orthorhombic molybdenum mononitride (MoN) in Pnma, boron trapped by the molybdenum vacancy, B adjacent to 3 N by r2SCAN (remark: rough, from a coarse k-mesh) => relaxation volume -1.1 Å³
monoclinic HfO2 in P21/c, Sn on Hf's site next to interstitial Cu, in its lowest form at each charge by DD-r²SCAN (remark: not checked against measurements) => relaxation volume (charge +1, Fermi level at the valence band top) 6.4 Å³, relaxation volume (charge +1, Fermi level at the conduction band bottom) 7.6 Å³, slope of the formation energy with tensile biaxial strain in the (001) plane (charge +1, Fermi level at the valence band top) -57 meV/%, slope of the formation energy with tensile strain under uniaxial stress along [100] (charge +1, Fermi level at the valence band top) -9 meV/%
α-quartz silicon dioxide, Hf–C complex (Hf_Si–C_Si), lowest formation energy configuration for each q by r2SCAN (remark: not checked against measurements) => relaxation volume (charge 0) -2.3 Å³, slope of the formation energy with tensile biaxial strain in the (001) plane (charge 0) 4 meV/%, slope of the formation energy with tensile strain under uniaxial stress along [100] (charge 0, minimum over orientations) -48 meV/%, slope of the formation energy with tensile strain under uniaxial stress along [100] (charge 0, maximum over orientations) 76 meV/%
θ-aluminum oxide, interstitial Ni atom (Ni_i), ground-state configuration along the migration path by r2SCAN (remark: not checked against measurements) => relaxation volume (charge 0) 12.0 Å³
4H-silicon carbide, F–Si complex (F_i–Si_C), lowest formation energy configuration for each q by HSE06 (remark: not checked against measurements) => relaxation volume (charge -1, Fermi level at the valence band top) 23.6 Å³, relaxation volume (charge -1, Fermi level at the conduction band bottom) 23.3 Å³, slope of the formation energy with tensile biaxial strain in the (001) plane (charge -1, Fermi level at the valence band top) -562 meV/%, slope of the formation energy with tensile strain under uniaxial stress along [100] (charge -1, Fermi level at the valence band top, minimum over orientations) -229 meV/%, slope of the formation energy with tensile strain under uniaxial stress along [100] (charge -1, Fermi level at the valence band top, maximum over orientations) -209 meV/%
cubic carbon (C) in Fd-3m, O–Be complex (O_C–Be_C), lowest formation energy configuration for each q by HSE06 => relaxation volume (charge -2, Fermi level at the valence band top) 6.1 Å³, relaxation volume (charge -2, Fermi level at the conduction band bottom) 4.4 Å³, slope of the formation energy with tensile biaxial strain in the (001) plane (charge -2, Fermi level at the valence band top, minimum over orientations) -359 meV/%, slope of the formation energy with tensile biaxial strain in the (001) plane (charge -2, Fermi level at the valence band top, maximum over orientations) -232 meV/%, slope of the formation energy with tensile strain under uniaxial stress along [110] (charge -2, Fermi level at the valence band top, minimum over orientations) -297 meV/%, slope of the formation energy with tensile strain under uniaxial stress along [110] (charge -2, Fermi level at the valence band top, maximum over orientations) -50 meV/%
zinc-blende ZnSe in F-43m, P replacing Se (P_Se), lowest formation energy configuration for each q by HSEsol (remark: not checked against measurements) => relaxation volume (charge 0) -4.0 Å³, slope of the formation energy with tensile biaxial strain in the (001) plane (charge 0) 14 meV/%, slope of the formation energy with tensile strain under uniaxial stress along [110] (charge 0, minimum over orientations) -8 meV/%, slope of the formation energy with tensile strain under uniaxial stress along [110] (charge 0, maximum over orientations) 22 meV/%
wurtzite gallium(III) nitride, O–Mn complex (O_N–Mn_Ga), lowest formation energy configuration for each q by HSE06 (remark: not checked against measurements) => relaxation volume (charge +1, Fermi level at the valence band top) 2.0 Å³, relaxation volume (charge +1, Fermi level at the conduction band bottom) 8.1 Å³, slope of the formation energy with tensile biaxial strain in the (001) plane (charge +1, Fermi level at the valence band top) -128 meV/%, slope of the formation energy with tensile strain under uniaxial stress along [100] (charge +1, Fermi level at the valence band top, minimum over orientations) -56 meV/%, slope of the formation energy with tensile strain under uniaxial stress along [100] (charge +1, Fermi level at the valence band top, maximum over orientations) -37 meV/%
cubic boron arsenide in F-43m, Bi replacing B (Bi_B), lowest formation energy configuration for each q by HSE06 (remark: not checked against measurements) => relaxation volume (charge +2, Fermi level at the valence band top) 28.4 Å³, relaxation volume (charge +2, Fermi level at the conduction band bottom) 26.3 Å³, slope of the formation energy with tensile biaxial strain in the (001) plane (charge +2, Fermi level at the valence band top) -393 meV/%, slope of the formation energy with tensile strain under uniaxial stress along [110] (charge +2, Fermi level at the valence band top) -193 meV/%
tetragonal zirconium orthosilicate (ZrSiO4) in I41/amd, vacancy–P complex (v_O–P_Si), lowest formation energy configuration for each q by DD-r²SCAN (remark: the spin is unsure; not checked against measurements) => relaxation volume (charge -1, Fermi level at the valence band top) -1.2 Å³, relaxation volume (charge -1, Fermi level at the conduction band bottom) -5.5 Å³, slope of the formation energy with tensile biaxial strain in the (001) plane (charge -1, Fermi level at the valence band top) 67 meV/%, slope of the formation energy with tensile strain under uniaxial stress along [100] (charge -1, Fermi level at the valence band top, minimum over orientations) 11 meV/%, slope of the formation energy with tensile strain under uniaxial stress along [100] (charge -1, Fermi level at the valence band top, maximum over orientations) 53 meV/%
hexagonal lanthana in P-3m1, Zr–Hf complex (Zr_La–Hf_La), lowest formation energy configuration for each q by r2SCAN (remark: not checked against measurements) => relaxation volume (charge 0) -6.5 Å³, slope of the formation energy with tensile biaxial strain in the (001) plane (charge 0) 208 meV/%, slope of the formation energy with tensile strain under uniaxial stress along [100] (charge 0, minimum over orientations) -40 meV/%, slope of the formation energy with tensile strain under uniaxial stress along [100] (charge 0, maximum over orientations) 80 meV/%
HfZrO4 in Pc, Al on Zr's site next to Ti on Hf's site, an ordered alloy, in its lowest form at each charge by DD-r²SCAN (remark: not checked against measurements) => relaxation volume (charge -1, Fermi level at the valence band top) -5.0 Å³, relaxation volume (charge -1, Fermi level at the conduction band bottom) -7.2 Å³, slope of the formation energy with tensile biaxial strain in the (001) plane (charge -1, Fermi level at the valence band top) 106 meV/%, slope of the formation energy with tensile strain under uniaxial stress along [100] (charge -1, Fermi level at the valence band top) -22 meV/%
rutile germania, vacancy–Al complex (v_O–Al_Ge), lowest formation energy configuration for each q by r2SCAN (remark: not checked against measurements) => relaxation volume (charge +1, Fermi level at the valence band top) 1.1 Å³, relaxation volume (charge +1, Fermi level at the conduction band bottom) 9.3 Å³, slope of the formation energy with tensile biaxial strain in the (001) plane (charge +1, Fermi level at the valence band top) -10 meV/%, slope of the formation energy with tensile strain under uniaxial stress along [100] (charge +1, Fermi level at the valence band top) -3 meV/%
cubic nickel (Ni) in Fm-3m, vacancy–Mo complex (v_Ni–Mo_Ni), ground-state configuration along the migration path by RPBE (remark: a rival form or path lies close; this method missed its lab check) => relaxation volume 0.5 Å³
hafnon (hafnium orthosilicate), Si–Al complex (Si_Hf–Al_Si), lowest formation energy configuration for each q by r2SCAN (remark: not checked against measurements) => relaxation volume (charge -2, Fermi level at the valence band top) 8.5 Å³, relaxation volume (charge -2, Fermi level at the conduction band bottom) 0.6 Å³
w-aluminum nitride, S–Be complex (S_N–Be_Al), lowest formation energy configuration for each q by r2SCAN (remark: not checked against measurements) => relaxation volume (charge +1, Fermi level at the valence band top) 9.5 Å³, relaxation volume (charge +1, Fermi level at the conduction band bottom) 16.2 Å³, slope of the formation energy with tensile biaxial strain in the (001) plane (charge +1, Fermi level at the valence band top) -102 meV/%, slope of the formation energy with tensile strain under uniaxial stress along [100] (charge +1, Fermi level at the valence band top, minimum over orientations) -47 meV/%, slope of the formation energy with tensile strain under uniaxial stress along [100] (charge +1, Fermi level at the valence band top, maximum over orientations) -15 meV/%